Simulation summary

compound; space group; case; method; nearest-neighbour F–C distance, charge state +1 [Å]; nearest-neighbour F–C distance, charge state 0 [Å]; nearest-neighbour F–C distance, charge state -1 [Å]
carbon (C); Fd-3m; fluorine interstitial defect; HSE06; 1.32; 1.26; 1.25